DFT results

[r2SCAN+rVV10] CO adsorbed on Si(111), with one OH on each top Si atom, coverage 0.87 per nm², intact (remark: an idealized termination): shortest nonbonded distance from adsorbate C to surface H = 2.10 Å, largest change in C-O bond length on adsorption = -0.001 Å